{"formula": "(100) HfNiGe2 surface", "sg": "P4/nmm, No. 129", "case": "9.5 Å thick film", "xc": "DFT (r2SCAN)", "surface energy [J/m²]": 1.7}
{"formula": "ZnHgSeTe", "sg": "C2", "xc": "r2SCANh", "theoretical E_g [eV]": 0.9}
{"formula": "Zr2Ge3SiN8", "sg": "R3m, No. 160", "case": "Sb on the Si site, 1 in every 4 substituted", "xc": "optB86b-vdW", "net spin magnetic moment per cell [Bohr magnetons]": 0.924, "max. atomic spin moment m_s [Bohr magnetons]": 0.195}
{"formula": "SrAuSi", "sg": "P-3m1, No. 164", "case": "Ba on the Sr site, 1 in every 18 substituted", "xc": "r2SCAN+SOC", "substitution energy E_sub [eV]": 0.2}
{"formula": "(001) Ni6AuZn5 surface", "sg": "P2/m, No. 10", "case": "12.5 Å thick film", "xc": "vdW-DF-cx", "remark": "doubtful: the cells may differ in a second way, such as a distortion that only some of them made, so their differences needn't come from the stated change", "density of states within about 0.2 eV of the Fermi energy [states/eV per atom]": 0.458}
{"formula": "RuGeSi", "sg": "P4/nmm, No. 129", "xc": "hybrid DFT (HSE06)", "density of states within about 0.2 eV of the Fermi energy [states/eV per atom]": 0.157}
{"formula": "yttrium niobate", "sg": "P2/c, No. 13", "case": "neutral Nb on the Y site, pure-element reservoirs, 24-atom supercell", "xc": "r2SCAN+rVV10", "ΔE_f [eV]": 5.3}
{"formula": "Bi3As5Se12", "sg": "Pm, No. 6", "xc": "DFT (PBEsol)", "harmonic mean of the directional hole effective masses [m₀]": 0.387}
{"formula": "HfZrS2Se2", "sg": "Cm, No. 8", "case": "freestanding sheet, 2-layer-thick film", "xc": "rev-vdW-DF2", "remark": "doubtful", "IP [eV]": 6.1}
{"formula": "(010) ZrVS4 surface", "sg": "Pc, No. 7", "case": "6.0 Å thick film", "xc": "DFT (PBEsol)", "surface energy [J/m²]": 0.4}
{"formula": "(100) SrMg2Rh2 surface", "sg": "P4/mbm, No. 127", "case": "3.9 Å thick film", "xc": "DFT (PBEsol)", "work function [eV]": 3.1}
{"formula": "Ta2WRu9", "sg": "P4/mmm, No. 123", "case": "neutral Ru vacancy (site 1 of 4), 48 atoms per supercell", "xc": "DFT (PBEsol)", "density of states within about 0.4 eV of the Fermi energy [states/eV per atom]": 1.043}